m-zirconium oxide, -0.75% uniaxial deformation along [010] | DFT (PBEsol) | total energy per atom referenced to zero strain: 0.496 meV per atom | uniaxial stress (tension positive): -1.726 GPa
zinc-blende BP (F-43m), -0.5% uniaxial strain along [111] | PBE+D3(BJ) | total energy per atom referenced to zero strain: 0.402 meV per atom | uniaxial stress (tension positive): -2.143 GPa